At the r2SCAN+rVV10 level, CrSb3S8 [R-3m] shows a magnetic moment of 0.16 μB per atom.
According to DFT (PBEsol), Bi substituting for Se (site 2 of 3) in Pb2Sn2SSe3 [P4mm] (1 in 12) (remark: doubtful) has a net magnetic moment of the simulation cell (spin only) of 0.284 μB and a largest single-site spin moment (m_max) of 0.037 μB.
At the DFT (PBEsol) level, trigonal In2Au2Co [#156] shows a largest single-site spin moment (m_max) of 1.064 μB.
At the r2SCAN meta-GGA level, Zr substituting for Y in YCu3Al2 [Cmcm] (1 in 4) shows a unit cell dimension a of 9.412 angstrom, a length of lattice vector b of 7.654 angstrom, a unit-cell edge length c of 5.249 angstrom, an average distance from the dopant site to its 19 nearest neighbors of 3.202 angstrom and a ΔV/V (per-atom volumes) of -3.153 %.
At the HISS level, a (10-10) slab of trigonal Sn4CuAuCo2 [#164] (slab thickness = 3.5 Å) (remark: doubtful: it includes the strain energy of another functional's geometry) shows a γ_surf of 0.33 J/m².
According to DFT (PBEsol), Ba3SrCu2Si4O14 [Cm] has a shear modulus (VRH average) of 40.86 GPa, a Young's modulus (Voigt–Reuss–Hill average) of 106.6 GPa, a max. Γ phonon freq. (computed cell) of 978.6 cm⁻¹, a largest single-site spin moment (m_max) of 0.615 μB, a ΔH_mix relative to Ba2CuSi2O7 (P-421m) and Sr2CuSi2O7 (P-421m) of -0.692 meV atom⁻¹ and a ν_VRH of 0.304.
According to r2SCAN meta-GGA, a (010) slab of orthorhombic Zr3S [#63] (slab thickness = 5.0 Å) has a γ_surf of 1.83 J/m².
At the r2SCAN meta-GGA level, the (11-20) surface of Sc4PtNi3 [R-3m] (6.7 Å film) (remark: doubtful) shows a mean density of states in a window of roughly ±0.2 eV centred on EF of 0.743 states/eV per atom.